ZnTe(110) [F-43m]/ScPdSb(110) [F-43m]
functional: r2SCAN+rVV10 with HSE06 band edges
valence offset (film less substrate): -1.43 eV
conduction offset (film less substrate): 0.205 eV

CdSe(110) [F-43m]/CaPtO3(110) [Cmcm]
functional: r2SCAN+rVV10 with HSE06 band edges
valence offset (film less substrate): -0.372 eV
conduction offset (film less substrate): -2.09 eV